1. B20 ruthenium monosilicide, Al interstitial (Alᵢ), each chemical potential set to the energy per atom of the pure element: rev-vdW-DF2 with HSE06 band edges (remark: an unsure finite-size correction; a lower state may be missing; not checked against measurements) defect formation enthalpy with the Fermi energy at midgap 4.33 eV, most stable charge state with the Fermi level at midgap 2 e
2. In grain-boundary diffusion in fcc Cu along the Σ5 (210)[001] symmetric tilt boundary: r²SCAN (remark: this method missed its lab check; may depend on the cell's width) Q ∥ [001] (incl. any defect formation) 1.38 eV, Q ∥ [12̄0] (incl. any defect formation) 1.38 eV, minimum activation energy over directions, referenced to bulk diffusion -0.31 eV, activation energy of the triple product sδD_gb minus that of bulk diffusion (easiest direction) -1.22 eV
3. clean GaN(112̄0) surface, reaction N2H4(g) → N2H3* + H* (dissociative adsorption; N2H3 goes to the Ga atom and H to the N atom) at two bonded surface atoms (bare Ga and bare N), lateral cell size 1.14 nm²: RPBE//r2SCAN+rVV10 (remark: r2SCAN+rVV10 missed its lab check on barriers) reaction barrier with respect to the adsorbed initial state 1.34 eV, relative energy of the TS (separated reactants = 0) 0.26 eV, backward energy barrier 1.33 eV
4. Si2N2O (space group Cmc21), Cu on Si's site, charge -1, spin 1, about C1 symmetry, nucleus: O with 1 Si at 1.59 Å and 1 Cu at 1.82 Å, 1.82 Å from the atom with the most spin: HSE ¹⁷O isotropic hyperfine coupling constant -23.4 MHz, anisotropic ¹⁷O hyperfine coupling constant b (A∥ = a + 2b) -6.06 MHz, quadrupolar coupling constant χ of oxygen-17 -3.40 MHz, η 0.07, spin density integrated over the atom's Voronoi cell 0.119 electrons, s-orbital spin population in the atom's PAW sphere 0.006 electrons
5. reaction SiOC(CH3)(CHC(CH3)(O))* → acac* + Si* on Ni/Si-terminated NiSi(111), acac: acetylacetonate: r2SCAN+rVV10//rev-vdW-DF2 (remark: not checked against measurements; the surface itself rearranges) ΔE_rxn (species adsorbed separately) -0.75 eV
6. aqueous cleavage of the P-O bond of [P(O)(OH)2-OP(O)2(OH)]⁻ by water, 3 additional explicit water molecules, pure water, direct pathway without an adduct: r2SCAN-D4/SMD//B3LYP-D4 (remark: this method missed its lab check; the change with temperature is unreliable) log10 of the pseudo-first-order Eyring rate constant per bond in s⁻¹ at 80 °C in pure water -4.0, log10 of the pseudo-first-order Eyring rate constant per bond in s⁻¹ at 160 °C in pure water -0.7
7. Ir(O₂CH)₂⁻ + O₂CH channel of dissociative attachment to Ir(O₂CH)₃ in the gas phase: PBE0-D3(BJ)//ωB97X-D3(BJ) (remark: not checked against measurements; a ground state's spin is unsure) thermochemical threshold Eth(0 K) 1.84 eV
8. the gas-phase dissociative electron attachment e⁻ + BF(OH) → B(OH) + F⁻: B2GP-PLYP-D3(BJ)//ωB97X-D3(BJ) (remark: not checked against measurements) thermochemical threshold Eth(0 K) 1.78 eV
9. low-density amorphous InGaZnO₄ (5.53 g/cm³), Ga atom (bonded to 4 O; 3.46 Å from the defect) at an O vacancy holding one H (charge +1; as H on metal; the missing O was bonded to 2 In and 1 Zn; nearest metals In at 1.9 Å, In at 2.0 Å, In at 3.2 Å, Zn at 3.4 Å and In at 3.4 Å): HSE06 on r2SCAN geometries (remark: such values missed their lab check; a learned potential made the glass; includes a lasting rearrangement of the glass) ⁷¹Ga QCC (C_Q) -16.1 MHz
10. gaseous ZrCl3(NEt2), name: trichloro(diethylamido)zirconium: binary-encounter-Bethe (BEB) theory on Hartree-Fock orbitals with an ωB97M-V threshold (remark: not checked against measurements; Hartree-Fock's electronic state may differ from DFT's) total cross section for ionization by electron impact at 10 eV 0.136 Å², total cross section for ionization by electron impact at 12 eV 0.431 Å², total cross section for ionization by electron impact at 15 eV 2.43 Å², total cross section for ionization by electron impact at 20 eV 8.14 Å², total cross section for ionization by electron impact at 30 eV 16.2 Å², total cross section for ionization by electron impact at 50 eV 23.1 Å²
11. gas-phase reaction CH3CH2OH + Si(O)(OSiH3)3 → CH2CH2OH + Si(OH)(OSiH3)3, second reactant: a molecular model of a non-bridging oxygen, which is an Si-O radical; surface modeled: silica: r2SCAN-D4//ωB97X-D3(BJ) (remark: not checked against measurements) ΔrH(298 K) -86.5 kJ/mol
12. the aqueous cleavage of the Si-O bond of Si(NHSiH3)2(OH)-OSiH3 (a cluster model of silicon oxynitride) by water (helped by H3PO4), 3 further explicit waters, etchant at 1 mol/L, associative path: ωB97M-V/SMD//B3LYP-D4 (remark: this method missed its lab check) ΔE_elec of the adduct intermediate Int3 vs. separated reactants -21.7 kJ/mol, ΔE_elec of TS4 (Si–O cleavage) vs. separated reactants -15.2 kJ/mol, electronic energy of the post-reaction complex with respect to the separated reactants -35.7 kJ/mol
13. amorphous Si₃N₄ film surface with NH₂ and NH site densities of 4.3 and 4.3 nm⁻², respectively, reaction [C5H7O2]* + MoCp2H2 → H* + [C5H7O2]MoH(C5H5)2 (MoCp2H2 = bis(cyclopentadienyl)dihydridomolybdenum) at a full inhibitor layer of acetylacetone (enol) (bound by Hacac + NH2* → C5H7O2* + NH3; 3.4 per nm²), less one molecule per cell,, surface cell area 1.16 nm², p = 10 Pa: transition-state theory on optB88-vdW//r2SCAN+rVV10 (remark: not checked against measurements; a higher saddle may lie on the way; a spectator ligand has slipped on or left its metal; an unconfirmed saddle; its edge-sharing tetrahedra may be unusually reactive; one patch of a glass that a learned potential made; the slab has a lower form; with estimated vibrations) log10 of the rate constant from the adsorbed state in s⁻¹ at 250 °C -31.3
14. amorphous Al2O3 with 7.2 OH per nm², reaction O-[C4H12NSi]* + MoCp2H2 → O-MoH(C5H5)2* + [C4H12NSi]H (MoCp2H2 = bis(cyclopentadienyl)dihydridomolybdenum) at a full inhibitor layer of bis(dimethylamino)dimethylsilane (bound by SiMe2(NMe2)2 + H* → SiC4H12N* + C2H7N; 1.8 per nm²), less one molecule per cell,, 1.11 nm² cell: rev-vdW-DF2//r2SCAN+rVV10 (remark: not checked against measurements; from a constrained structure, not a true saddle; one patch of a glass that a learned potential made; the slab has a lower form) ETS − E(separated reactants) 2.11 eV, reaction barrier from the adsorbed state 3.13 eV
15. loss of H⁻ from C₂H on gas-phase electron attachment to leave neutral C2, parent molecule: ethynyl radical: PBE0-D3(BJ)//ωB97X-D3(BJ) (remark: not checked against measurements) thermochemical threshold Eth(0 K) 4.36 eV
16. amorphous oxide with a metal composition of In:Ga:Zn = 2:3:1, O atom (neighbours Ga at 1.81 Å (which has 4 O), Ga at 1.84 Å (4 O), In at 2.45 Å (5 O); 2.97 Å from the defect) at an O vacancy (charge +1; the missing O was bonded to 2 In and 2 Ga; nearest metals In at 2.0 Å, In at 2.4 Å, Ga at 2.4 Å, Ga at 2.7 Å and Zn at 3.1 Å): LAK on r2SCAN geometries (remark: a learned potential made the glass; it may ionize in a larger cell; this form is never the stable one in HSE06) s-orbital spin population in the atom's PAW sphere 0.006 electrons, p-orbital spin population in the atom's PAW sphere 0.039 electrons
17. gaseous SeHBr, name: bromohydridoselenium: B2GP-PLYP-D3(BJ)//ωB97X-D3(BJ) (remark: not checked against measurements) VIE 9.26 eV, adiabatic ionisation potential (AIP) 9.20 eV, VEA 0.60 eV, adiabatic electron affinity Eea 1.83 eV
18. transfer of one fluorine atom from adsorbed Mo(NH₂)F₅ to the Mo/N-terminated β-Mo₂N(001) surface to leave adsorbed Mo(NH₂)F₄: optB88-vdW//rev-vdW-DF2 (remark: the same calculation in rev-vdW-DF2 missed its lab check) forward barrier Ea,fwd, referenced to the adsorbed reactant 0.27 eV
19. a-SiO₂ on a-InGaZnO₄, Zn atom (bonded to 4 O at 1.91 to 2.10 Å; 2.7 Å from the defect's centre; 0.4 Å into the amorphous InGaZnO4 from the interface) at an O vacancy with added 2 H (charge +4; 0.8 Å into the amorphous SiO2 from the interface) in a stack: PBEsol ΔSCF on HSE06 geometries (remark: atoms' shifts narrowly missed their lab check; one small model of the interface; includes a wider rearrangement of the stack; the passivant doesn't stay bonded at the defect) Zn 2p chemical shift from the average binding energy in the bulk-like region of the amorphous InGaZnO₄ in the absence of the defect 1.10 eV, initial-state contribution to the Zn 2p core-level shift relative to the mean line position inside defect-free amorphous InGaZnO₄ 0.88 eV, core-hole relaxation contribution to the Zn 2p chemical shift vs. the defect-free a-InGaZnO₄ interior average 0.22 eV
20. one Sb atom on free-standing graphene with a four-atom hole (one C and its three neighbours) whose 6 rim atoms each carry one H: RPBE on r2SCAN+rVV10 geometries (remark: the same calculation in r2SCAN+rVV10 missed its lab check) binding energy at the most stable site, relative to the free atom (positive = bound) 0.47 eV, transition-state energy for penetration relative to the free atom 0.95 eV, lowest-energy-site energy with respect to an adatom on the pristine monolayer -0.55 eV, saddle-point energy for permeation through the sheet, relative to an adatom on the pristine sheet 0.87 eV
21. a-In-Ga-Zn-O (In:Ga:Zn = 1:2:1) containing an H_i defect, structure 2, 171 atoms per cell: r2SCAN + transition-state theory (remark: a learned potential made the glass; the activation energy is too high, to judge by measurements) log₁₀(D / cm² s⁻¹) in charge state +1 at 100 °C -20.0, log₁₀(D / cm² s⁻¹) in charge state +1 at 200 °C -16.1, log₁₀(D / cm² s⁻¹) in charge state +1 at 300 °C -13.6, log₁₀(D / cm² s⁻¹) in charge state +1 at 400 °C -11.8
22. amorphous In-Ga-Zn oxide (In:Ga:Zn = 2:1:1), O atom (bonded to 3 In and 1 Zn; 3.02 Å from the defect) at an O vacancy (charge +2; the missing O was bonded to 2 In and 2 Ga; nearest metals In at 2.2 Å, In at 2.5 Å, Ga at 2.5 Å, Ga at 2.6 Å and In at 3.0 Å): HSE06 on r2SCAN geometries (remark: such values missed their lab check; a learned potential made the glass; includes a lasting rearrangement of the glass) NQCC C_Q for ¹⁷O -2.65 MHz
23. solution-phase reaction SiF₃(GeH₃) + H₂O₂ → SiF₃(OGeH₃) + H₂O (solvent: water), pure water as a continuum only, non-dissociated solutes at 1 mol/L: LC-ωPBE-D3(BJ)/SMD//B3LYP-D4 (remark: checked against only a few measurements) Gibbs free energy change for the reaction at 25 °C -461.7 kJ/mol
24. gaseous Ru(OAc)2, name: bis(acetato)ruthenium: B2GP-PLYP-D3(BJ)//ωB97X-D3(BJ) (remark: the singlet is spin-contaminated, so the true gap is probably about twice this) E(singlet) − E(triplet) 0.41 eV